InSb2Se4Cl (space group C2/m) by r2SCAN, of the electrons alone, at long wavelengths -> refractive index n 3.188, double refraction 0.997
TiNiNa₂O₄ (space group P2/m) by HSE06, on the structure from r2SCAN, of the electrons alone, at long wavelengths -> refractive index n 1.981, double refraction 0.372
Ga₂BaO₄ (space group Pna2₁) by r2SCANh, of the electrons alone, at long wavelengths -> refractive index n 1.775, double refraction 0.014
Ga₂GeSi₂As₂Se₂ (space group P2₁) by r2SCANh, of the electrons alone, at long wavelengths -> refractive index n 3.123, double refraction 0.061